{"formula": "TaWAu", "sg": "P4/nmm", "case": "(100) surface, 6.6 Å film", "xc": "DFT-HSE06", "remark": "doubtful: it includes the strain energy of another functional's geometry", "surface formation energy [J/m^2]": 2.69}